Within r²SCAN ΔSCF on r²SCAN+rVV10 geometries, a surface Hf atom (bonded to 6 O, and to N of the adsorbate; 1.1 Å below the adsorbate-free surface's top heavy atom) beside reacted Sn(NMe2)4 (turned into C8H25N4Sn (with H from the slab, on Hf and O)) on hydroxylated m-HfO2(001) at a bridging OH coverage of 7.6 nm⁻² (coverage 0.95 per nm²) (remark: its lab check passed, but had no case like this; its calibration, in a metal, may not carry over; other products may be lower; less sure for a transition metal in a compound) is found to have a Hf 4f7/2 BE (vs. E_vac of the adsorbate-free surface, one-point calibration to experiment) of 21.46 eV.